First-principles data

Compound & Case & Theory & Remark & Result \\
\hline
ZrO₂:(Ga,V) in the polar Pca2₁ phase, on 3.12% and 3.12% of cation sites respectively & cell relaxed to zero stress, single Zr₃₀GaVO₆₄ SQS, all units switched together through Pbcm, oxygen penetrating the cation planes & HSE06 on r2SCAN+rVV10 geometries & - & calculated energy gap (at the transition state) 3.2 eV \\
antipolar o-HfO₂ (Pbca) with 9.38% of cation sites occupied by La and 9.38% by V & cell and ions relaxed to zero stress, single Hf₂₆La₃V₃O₆₄ SQS cell & HSE06 on r2SCAN+rVV10 geometries & not checked against measurements & calculated energy gap (counting any defect levels) 2.6 eV \\